InPd5As (indium palladium arsenide) in P4/mmm by GGA-PBEsol → density of states N(E) averaged over approximately E_F ± 0.2 eV 0.151 states/eV per atom
Ti2Pt in I4/mmm by HSE → density of states N(E) averaged over approximately E_F ± 0.2 eV 0.426 states/eV per atom, average Fermi velocity 6.591 10⁵ m/s, Hill shear modulus 78.39 GPa, VRH Young's modulus 205.4 GPa, C11 272.5 GPa, C12 143.6 GPa
TaNb3AsBi3 in Pmm2 by optPBE-vdW → density of states N(E) averaged over approximately E_F ± 0.2 eV 0.308 states/eV per atom
NiCuSb2 in P-3m1 by LDA → density of states N(E) averaged over approximately E_F ± 0.2 eV 0.370 states/eV per atom, average Fermi velocity 7.451 10⁵ m/s
intermetallic TaMn4Rh in F-43m by MS0 (remark: doubtful: the average over energy may be far from the value at the Fermi level itself, and can even change the other way) → density of states N(E) averaged over approximately E_F ± 0.2 eV 0.948 states/eV per atom
intermetallic Ru2Al3 in I4/mmm, +1.12% shear strain between [100] and [001] by LDA (VWN) → density of states N(E) averaged over approximately E_F ± 0.2 eV 0.284 states/eV per atom
intermetallic CaNb2Pt2 in I4/mmm by HSE → density of states N(E) averaged over approximately E_F ± 0.2 eV 0.605 states/eV per atom, C11 144.4 GPa, C12 116.4 GPa, C13 126.2 GPa, C33 207.0 GPa, C44 -4.49 GPa
YRu2Sb2 (yttrium ruthenium antimonide) in I4/mmm by WC+SOC → density of states N(E) averaged over approximately E_F ± 0.2 eV 0.476 states/eV per atom
Hf3NbCN3 in Pm-3m by r²SCAN → density of states N(E) averaged over approximately E_F ± 0.2 eV 0.328 states/eV per atom
Li3IrO4 (lithium iridium oxide) in Cmmm by LDA (remark: not the ground state) → density of states N(E) averaged over approximately E_F ± 0.2 eV 0.449 states/eV per atom, spin polarization near the Fermi level 4.76 %, highest spin moment of any atom 0.669 Bohr magnetons
V2Te (vanadium telluride) in P4/nmm, on the lattice of Ta2Te by LDA → density of states N(E) averaged over approximately E_F ± 0.2 eV 1.036 states/eV per atom
SnMoS4 in Cm, +4.5% biaxial strain in the (100) plane by rVV10 → density of states N(E) averaged over approximately E_F ± 0.2 eV 0.393 states/eV per atom, strain energy per atom 26.53 meV atom⁻¹, average in-plane stress (tensile positive) 3.954 GPa
intermetallic HfCu3 in Pm-3m, on the lattice of VCu3 by GGA-PBEsol → density of states N(E) averaged over approximately E_F ± 0.2 eV 1.038 states/eV per atom, average Fermi velocity 3.113 10⁵ m/s
intermetallic Sc2HfLi in P4/mmm by r²SCAN → density of states N(E) averaged over approximately E_F ± 0.2 eV 1.168 states/eV per atom, average Fermi velocity 2.224 10⁵ m/s
Cs2AuCdI (cesium gold cadmium iodide) in P4/nmm, at 8 GPa by PBEsol+D3 → density of states N(E) averaged over approximately E_F ± 0.2 eV 0.194 states/eV per atom
Ni2B in I4/mcm, -2.4% uniaxial strain along [001] by AM05 → density of states N(E) averaged over approximately E_F ± 0.2 eV 0.645 states/eV per atom